hybrid DFT (HSE06) run on InGaNAs (010) surface (No. 8), 3.7 Å thick layer finished: CBM depth below vacuum = 3.4 eV
DD-RSH-CAM run on Cs2GeSe4 (No. 2), point defect Se_{Ge}⁰, 28-atom supercell finished: calculated widest band gap in the vicinity of the Fermi level = 2.368 eV, calculated energy gap between occupied and unoccupied states = 2.368 eV
rev-vdW-DF2 run on Pd5Au7 (C2/m), (100) surface, 19.3 Å film finished: WF = 5.5 eV
hybrid DFT (HSE06) run on FeIr2Ni8 (C2/m), (100) surface, 12.3 Å film (remark: doubtful: the run may have ended in a false, metastable or unconverged electronic or spin state) finished: WF = 4.6 eV
PET-OMAD-S (machine-learned potential) run on La3BiTe2 (No. 12) (remark: doubtful: this method may have relaxed the cell to another structure than the given one) finished: Hill-averaged shear modulus GH = 15.81 GPa, Young's modulus (Voigt–Reuss–Hill average) = 43.20 GPa
DFT (r2SCAN) run on Pd2NiAu (P4/mmm), (110) surface, 5.9 Å film finished: DOS near EF (about ±0.2 eV) = 0.553 states/eV per atom, spin polarisation in the vicinity of the Fermi level = -58.50 %, largest on-site spin moment = 1.314 μB
DFT (r2SCAN) run on SrYGa4 (100) surface (No. 119), 8.4 Å thick layer finished: mean distance to the closest neighbouring atom = 2.711 angstrom, film thickness (nucleus to nucleus) = 7.009 angstrom, shortest interatomic distance = 2.491 angstrom
DFT (LDA) run on gamma-gallium(II) selenide (No. 160), point defect Cr_{Se} (site 1 of 2), 1 of 14 replaced finished: total spin moment per cell = 4 μB, largest on-site spin moment = 3.409 μB
DFT (r2SCAN) run on Ca3STe2 (10-10) surface (No. 194), 7.3 Å thick layer (remark: doubtful: the cells may differ in a second way, such as a distortion that only some of them made, so their differences needn't come from the stated change) finished: CBM depth below vacuum = 3.2 eV
rev-vdW-DF2 run on La2PtPd, (11-20) film, approx. thickness: 8 Å, orientation: {110} (parent cubic basis), substitution: Lu for outermost La finished: WF = 3.9 eV
hybrid DFT (HSE06) run on Ni3In4 (C2/m), (110) surface, 11.6 Å film finished: calculated band gap = 0.0 eV
hybrid DFT (HSE06) run on CsCdN3O6 (No. 146), point defect H_{i}⁰, supercell size: 33 atoms, reference: pure elements finished: defect formation enthalpy ΔHf = 0.7 eV